Computed values

amorphous Er0.5Zn0.5O0.91N0.23 on GaN; dielectric-dependent PBE0 (remark: a learned potential made the glass; 4f levels left out); computed gate dielectric bandgap: 3.28 eV
a-La0.8Ti0.2O1.6 gate dielectric on GaN; dielectric-dependent PBE0 (remark: a learned potential made the glass); computed gate dielectric bandgap: 5.46 eV